formula; system; functional; remark; result
N on O's site in amorphous InGaZnO4 (cooled at 270 K/ps); at an O site originally bonded to Ga at 1.90 Å, Ga at 2.04 Å, In at 2.12 Å, In at 2.30 Å; r2SCAN; "a learned potential made the glass; not checked against measurements, and a related check on crystals missed; one site in one model"; "energy of reaction of ½N₂ with the oxygen vacancy of charge 0 to give a filled site of charge -1 (Fermi level at the bottom of the conduction band, negative if energetically favourable) 0.25 eV; energy of reaction of ½N₂ with the oxygen vacancy of charge +2 to give a filled site of charge -1 (Fermi level at the bottom of the conduction band, negative if energetically favourable) 1.65 eV"
O-site N dopant in amorphous InGaZnO (In/Ga/Zn = 1/1/2); oxygen site, nearest neighbors in the defect-free cell: Ga 1.90 Å, Zn 2.08 Å, In 2.09 Å, Zn 2.25 Å; HSE06 (relaxed in HSE06); "a learned potential made the glass; not checked against measurements, and a related check on crystals missed; one site in one model"; "energy of reaction of ½N₂ with the oxygen vacancy of charge 0 to give a filled site of charge -1 (Fermi level at the bottom of the conduction band, negative if energetically favourable) 0.04 eV; energy of reaction of ½N₂ with the oxygen vacancy of charge +2 to give a filled site of charge -1 (Fermi level at the bottom of the conduction band, negative if energetically favourable) -0.23 eV"
O-site N dopant in amorphous InGaZnO (In/Ga/Zn = 10/1/1); avg. over sites; HSE06 (relaxed in HSE06); "a learned potential made the glass; not checked against measurements, and a related check on crystals missed; the sites that gave a value needn't be typical"; energy of reaction of ½N₂ with the oxygen vacancy of charge 0 to give a filled site of charge -1 (Fermi level at the bottom of the conduction band, negative if energetically favourable) 0.96 eV
nitrogen-on-oxygen substitutional defect in Ga₂O₃ (amorphous); avg. over sites; HSE06; "a learned potential made the glass; not checked against measurements, and a related check on crystals missed"; "energy of reaction of ½N₂ with the oxygen vacancy of charge 0 to give a filled site of charge -1 (Fermi level at the bottom of the conduction band, negative if energetically favourable) -0.77 eV; energy of reaction of ½N₂ with the oxygen vacancy of charge +2 to give a filled site of charge -1 (Fermi level at the bottom of the conduction band, negative if energetically favourable) -2.39 eV"